DFT results

a-InGaZnO$_{4}$ (low density, 4.75 g/cc), Ga atom (neighbours O at 1.78, 1.84, 1.86 and 1.97 Å; nearest metal Ga at 2.94 Å; 3.69 Å from the defect) at an O vacancy with one H 3.6 Å away (charge 0; as H on metal; the missing O was bonded to 1 In, 2 Ga and 1 Zn; the metals nearest to the vacant site are Ga at 1.8 Å, Zn at 2.7 Å, Ga at 3.0 Å, Ga at 3.4 Å and Ga at 3.7 Å)
functional: HSE06 on r2SCAN geometries
remark: a learned potential made the glass; this form is never the stable one in HSE06
spin-up minus spin-down s-electron count in the atomic PAW sphere: 0.002 electrons
p-projected spin density integrated over the atomic PAW sphere: 0.004 electrons
on-site d spin population (PAW sphere): 0.001 electrons